monoclinic CsCuHfTe$_{3}$ [P2$_{1}$/m] by r2SCAN+rVV10 -> ⟨V$_{Bader}$⟩(Cs) 38.3 Å^3, ⟨V$_{Bader}$⟩(Cu) 15.3 Å^3, ⟨V$_{Bader}$⟩(Hf) 14.9 Å^3, ⟨V$_{Bader}$⟩(Te) 41.5 Å^3
triclinic vanadium dioxide fluoride [P1] by r2SCAN -> ⟨V$_{Bader}$⟩(V) 6.5 Å^3, ⟨V$_{Bader}$⟩(O) 14.4 Å^3, ⟨V$_{Bader}$⟩(F) 13.2 Å^3
monoclinic Mn$_{2}$Fe$_{2}$Ru [C2/m] by r2SCAN -> ⟨V$_{Bader}$⟩(Mn) 11.4 Å^3, ⟨V$_{Bader}$⟩(Fe) 12.2 Å^3, ⟨V$_{Bader}$⟩(Ru) 17.1 Å^3
tetragonal RbLiZn$_{2}$O$_{3}$ [P4$_{2}$/mnm] by r2SCAN -> ⟨V$_{Bader}$⟩(Rb) 22.1 Å^3, ⟨V$_{Bader}$⟩(Li) 2.7 Å^3, ⟨V$_{Bader}$⟩(Zn) 10.8 Å^3, ⟨V$_{Bader}$⟩(O) 14.8 Å^3
ThFe4P12 [Im-3] by r2SCAN -> ⟨V$_{Bader}$⟩(Th) 18.5 Å^3, ⟨V$_{Bader}$⟩(Fe) 9.9 Å^3, ⟨V$_{Bader}$⟩(P) 14.8 Å^3
monoclinic Sc$_{5}$Ga [Cm] by r2SCAN -> ⟨V$_{Bader}$⟩(Sc) 21.0 Å^3, ⟨V$_{Bader}$⟩(Ga) 32.6 Å^3
orthorhombic Ti$_{3}$MoIr [Cmcm] by r2SCAN -> ⟨V$_{Bader}$⟩(Ti) 11.0 Å^3, ⟨V$_{Bader}$⟩(Mo) 20.1 Å^3, ⟨V$_{Bader}$⟩(Ir) 24.9 Å^3
rhombohedral Fr$_{2}$TaPo$_{3}$O$_{12}$ [R-3m] by r2SCAN -> ⟨V$_{Bader}$⟩(Fr) 40.9 Å^3, ⟨V$_{Bader}$⟩(Ta) 9.1 Å^3, ⟨V$_{Bader}$⟩(Po) 12.4 Å^3, ⟨V$_{Bader}$⟩(O) 15.4 Å^3
Sr3Ga2P4 [C2/c] by r2SCAN -> ⟨V$_{Bader}$⟩(Sr) 19.8 Å^3, ⟨V$_{Bader}$⟩(Ga) 15.2 Å^3, ⟨V$_{Bader}$⟩(P) 33.7 Å^3
RbNbNiS3 [P21/m] by r2SCAN -> ⟨V$_{Bader}$⟩(Rb) 26.3 Å^3, ⟨V$_{Bader}$⟩(Ni) 11.6 Å^3, ⟨V$_{Bader}$⟩(Nb) 12.3 Å^3, ⟨V$_{Bader}$⟩(S) 25.8 Å^3
tetragonal La$_{2}$Rh$_{4}$Sb$_{3}$As [P-4m2] by r2SCAN -> ⟨V$_{Bader}$⟩(La) 22.1 Å^3, ⟨V$_{Bader}$⟩(Rh) 20.4 Å^3, ⟨V$_{Bader}$⟩(Sb) 22.0 Å^3, ⟨V$_{Bader}$⟩(As) 19.1 Å^3
tetragonal Pd$_{9}$InAl$_{2}$ [P4/mmm] by r2SCAN -> ⟨V$_{Bader}$⟩(Pd) 16.8 Å^3, ⟨V$_{Bader}$⟩(In) 14.6 Å^3, ⟨V$_{Bader}$⟩(Al) 7.2 Å^3